Computed values

Calculations on LiNbO3-type PbZnO$_{3}$ (space group R3c) with r²SCAN yield a total magnetic moment per atom of 0.00 μB per atom.
Calculations on ordered La$_{2}$Mg$_{0.5}$Zn$_{2.5}$ (space group P4/m) with PBE yield a total magnetic moment per atom of 0.00 μB per atom.
Calculations on SrNi$_{2}$O$_{2}$ (space group I4$_{1}$/amd) with r²SCAN yield a total magnetic moment per atom of 0.40 μB per atom.
Calculations on TiW$_{4}$C$_{5}$ (space group R$\bar{3}$m) with PBE yield a total magnetic moment per atom of 0.00 μB per atom.
With r2SCAN+rVV10, we obtain for Ta$_{2}$CCl$_{2}$ (space group P6$_{3}$/mmc) a total magnetic moment per atom of 0.00 μB per atom.
Calculations on titanium diphosphate (space group R$\bar{3}$) with r2SCAN+rVV10 yield a total magnetic moment per atom of 0.00 μB per atom.
Calculations on Li$_{2}$BaBeAs$_{2}$ (space group C2/m) with r²SCAN yield a total magnetic moment per atom of 0.00 μB per atom.
Calculations on Ag2SrGeSe4 (space group I222) with PBE yield a total magnetic moment per atom of 0.00 μB per atom.
Calculations on CdFe$_{2}$CrO$_{6}$ (space group P1) with r2SCAN+U yield a total magnetic moment per atom of 0.20 μB per atom.
With r2SCAN+rVV10, we obtain for SrSiP$_{2}$ (space group I$\bar{4}$2d) a total magnetic moment per atom of 0.00 μB per atom.
With r²SCAN, we obtain for Ca$_{4}$Cu$_{2}$Mn$_{9}$O$_{24}$ (space group Cm) a total magnetic moment per atom of 0.00 μB per atom.
Calculations on Li3FeH5 (space group Imm2) with r²SCAN yield a total magnetic moment per atom of 0.00 μB per atom.
Calculations on Pt8Si3 (space group I4/mmm) with r²SCAN yield a total magnetic moment per atom of 0.00 μB per atom.
With r²SCAN, we obtain for potassium lutetium tetrafluoride (space group I4$_{1}$/amd) a total magnetic moment per atom of 0.00 μB per atom.
Calculations on KScV3O5 (space group P2/m) with r2SCAN+U yield a total magnetic moment per atom of 0.00 μB per atom.
Calculations on Sr$_{2}$La$_{2}$Ni$_{2}$O$_{7}$ (space group C2/m) with r2SCAN+U yield a total magnetic moment per atom of 0.00 μB per atom.